Simulation summary

| Compound | Symmetry | Theory | Mean atomic volume [Å³/atom] |
|---|---|---|---|
| In3GaTe2S2 | P3m1 | PBE+D3(BJ) | 29 |